{"compound": "AlH2 adsorbed on W(110)", "method": "rev-vdW-DF2", "remark": "some starts fell apart, so it may be short-lived", "shortest Al–W bond length between adsorbate and surface [Å]": 2.62, "shortest H–W bond length between adsorbate and surface [Å]": 1.82, "r_max(Al–H), adsorbate-internal bonds [Å]": 1.79}